Calculated properties

| Crystal | Space group | Case | Theory | Spin density integrated over the atom's Voronoi cell [electrons] |
|---|---|---|---|---|
| monoclinic HfO2 | #14 | Cu(i)-Ca(Hf), charge +2, spin 1/2, about C1 symmetry, nucleus: Cu with 4 O at 1.80 to 1.83 Å, 1 Ca at 2.56 Å and 1 Hf at 2.60 Å, part of the defect, 3.86 Å from the atom with the most spin | r²SCAN on HSE06 geometries | 0.001 |
| 4H-SiC | #186 | vanadium-for-Si substitution complexed with a P-for-Si substitution, 4H polytype, charge 0, spin 1, on the quasi-cubic site of Si and the quasi-cubic site of Si, about C1 symmetry, nucleus: Si with 4 C at 1.85 to 1.90 Å, 3.04 Å from the atom with the most spin | DD-PBE0 on HSE06 geometries | 0.008 |